Formula & Symmetry & Case & Method & Result \\
\hline
Ca3PbSe4 & Pmmm & gap: HSE06, wavelength: 589, thickness: 500 & r2SCAN with independent particles and HSE06's gap, at 589 nm & refractive index at 589 nm, if that lies below the direct gap 2.93; birefringence at 589 nm, if that lies below the direct gap 0.570 \\
Rb₄BiSb(IO₃)₁₀ & C2, no. 5 & - & r2SCANh & calculated least direct gap 4.00 eV; calculated band gap with spin-orbit coupling 3.75 eV; density 4.97 g/cm³; energy above competing phases 21 meV/atom \\
Pd₂Se₃ & Pmmn, no. 59 & - & optB86b-vdW & barrier to sliding 3.46 meV/Å²; barrier to sliding, at the harder gap if there are two 3.46 meV/Å² \\
Ag₂HgGeSe₄ & I-42m, no. 121 & - & HSE06 & calculated band gap 0.51 eV \\